Calculated properties

## KInGe4Se6S4 (C2221, no. 20)
the study of doping limits (r2SCAN+rVV10, against HSE06's band edges) results
E_C − E_F at the n-type doping limit: 0.89 eV
p-type doping limit above the VBM: 0.88 eV
doping limit (lesser of n-type and p-type): 0.88 eV

## BAs (R3m, no. 160)
the study of doping limits (r2SCAN+rVV10, against HSE06's band edges) results
E_C − E_F at the n-type doping limit: -0.04 eV
p-type doping limit above the VBM: -1.16 eV

## B4AsP3 (P-43m)
the study of doping limits (r2SCAN+rVV10, against HSE06's band edges) results
E_C − E_F at the n-type doping limit: -0.36 eV
p-type doping limit above the VBM: -0.98 eV

## KInTe2 (I4/mcm, no. 140)
the study of doping limits (r2SCAN+rVV10, against HSE06's band edges) results
E_C − E_F at the n-type doping limit: -0.38 eV

## zinc-blende BeS (F-43m)
the study of doping limits (r2SCAN, against HSE06's band edges) results
E_C − E_F at the n-type doping limit: 0.08 eV

## LiBaSb (P63/mmc, no. 194)
the study of doping limits (r2SCAN, against HSE06's band edges) results
E_C − E_F at the n-type doping limit: -0.46 eV

## Cs4TiSiAs4 (I222, no. 23)
the study of doping limits (r2SCAN+rVV10, against HSE06's band edges) results
E_C − E_F at the n-type doping limit: -0.28 eV

## CuBTe2 (Pna21, no. 33)
the study of doping limits (r2SCAN, against HSE06's band edges) results
E_C − E_F at the n-type doping limit: 1.38 eV
p-type doping limit above the VBM: -1.23 eV

## NaLiCdSiTe4 (I-4, no. 82)
the study of doping limits (r2SCAN, against HSE06's band edges) results
E_C − E_F at the n-type doping limit: 1.42 eV

## AgI (Fm-3m)
the study of doping limits (r2SCAN+rVV10, against HSE06's band edges) results
E_C − E_F at the n-type doping limit: 0.91 eV

## InGaO3 (Pna21, no. 33)
the study of doping limits (r2SCAN, against HSE06's band edges) results
E_C − E_F at the n-type doping limit: -1.24 eV

## Li4Sr4Sb3As (P63/mmc, no. 194)
the study of doping limits (r2SCAN, against HSE06's band edges) results
E_C − E_F at the n-type doping limit: -0.17 eV

## Li2MgSiTe3Se (Pc, no. 7)
the study of doping limits (r2SCAN, against HSE06's band edges) results
E_C − E_F at the n-type doping limit: 1.14 eV
p-type doping limit above the VBM: 0.67 eV
doping limit (lesser of n-type and p-type): 0.67 eV

## AgCuZnSiTe4 (I-4, no. 82)
the study of doping limits (r2SCAN, against HSE06's band edges) results
E_C − E_F at the n-type doping limit: 0.78 eV
p-type doping limit above the VBM: -0.08 eV

## BiMg2SbAs2Br4 (R3m, no. 160)
the study of doping limits (r2SCAN+rVV10, against HSE06's band edges) results
E_C − E_F at the n-type doping limit: 0.79 eV

## YSb3Se6 (P21/m, no. 11)
the study of doping limits (r2SCAN+rVV10, against HSE06's band edges) results
E_C − E_F at the n-type doping limit: 0.23 eV
p-type doping limit above the VBM: 0.02 eV

## Ag2HgSnTeSe3 (Cm, no. 8)
the study of doping limits (r2SCAN+rVV10, against HSE06's band edges) results
E_C − E_F at the n-type doping limit: -0.22 eV
p-type doping limit above the VBM: 0.12 eV

## MgAuScO3 (R-3m, no. 166)
the study of doping limits (r2SCAN, against HSE06's band edges) results
E_C − E_F at the n-type doping limit: 2.88 eV
p-type doping limit above the VBM: -0.75 eV

## Ba4SrAu2O8 (I4/mmm)
the study of doping limits (r2SCAN, against HSE06's band edges) results
E_C − E_F at the n-type doping limit: 1.53 eV
p-type doping limit above the VBM: 0.54 eV

## Cu2InAlSe3S (P1, no. 1)
the study of doping limits (r2SCAN, against HSE06's band edges) results
E_C − E_F at the n-type doping limit: 0.40 eV
p-type doping limit above the VBM: -0.12 eV
higher of the two doping limits, each measured into the gap from its band edge: 0.40 eV

## CuAlO2 (P41212, no. 92)
the study of doping limits (r2SCAN, against HSE06's band edges) results
E_C − E_F at the n-type doping limit: 1.81 eV
p-type doping limit above the VBM: -0.08 eV

## Cd3SnP2Se2 (P-4m2, no. 115)
the study of doping limits (r2SCAN, against HSE06's band edges) results
E_C − E_F at the n-type doping limit: -0.54 eV

## CsTlGa2S4 (C2/c, no. 15)
the study of doping limits (r2SCAN, against HSE06's band edges) results
E_C − E_F at the n-type doping limit: 0.94 eV

## AgMg2GaS4 (I-42m, no. 121)
the study of doping limits (r2SCAN, against HSE06's band edges) results
E_C − E_F at the n-type doping limit: 0.85 eV
p-type doping limit above the VBM: 0.83 eV

## Be8Se3S5 (P-4)
the study of doping limits (r2SCAN, against HSE06's band edges) results
E_C − E_F at the n-type doping limit: 0.14 eV

## wurtsalt ZnZrN2
the study of doping limits (r2SCAN, against HSE06's band edges) results
E_C − E_F at the n-type doping limit: 1.01 eV
p-type doping limit above the VBM: 1.18 eV

## TlSe-type TlInS2
the study of doping limits (r2SCAN, against HSE06's band edges) results
E_C − E_F at the n-type doping limit: 0.20 eV

## In7AlP8 (F-43m)
the study of doping limits (r2SCAN+rVV10, against HSE06's band edges) results
E_C − E_F at the n-type doping limit: -0.54 eV
p-type doping limit above the VBM: -0.21 eV
doping limit (lesser of n-type and p-type): -0.54 eV

## HfZr2N4 (Cmcm, no. 63)
the study of doping limits (r2SCAN, against HSE06's band edges) results
E_C − E_F at the n-type doping limit: -1.32 eV
p-type doping limit above the VBM: 0.50 eV
doping limit (lesser of n-type and p-type): -1.32 eV

## Li2GeSe3 (Cc, no. 9)
the study of doping limits (r2SCAN+rVV10, against HSE06's band edges) results
E_C − E_F at the n-type doping limit: 0.41 eV

## SrSi7P10 (P1)
the study of doping limits (r2SCAN, against HSE06's band edges) results
E_C − E_F at the n-type doping limit: -0.51 eV
p-type doping limit above the VBM: 0.40 eV

## CaGa2O4 (Pna21, no. 33)
the study of doping limits (r2SCAN, against HSE06's band edges) results
E_C − E_F at the n-type doping limit: -0.12 eV
p-type doping limit above the VBM: 1.50 eV